First-principles data

gaseous V(vinyl)4⁻, triplet, anion of: tetravinylvanadium by r2SCAN-D4//ωB97X-D3(BJ) (remark: the singlet is spin-contaminated, so the true gap is probably about twice this) → electronic energy of the singlet relative to the triplet 0.55 eV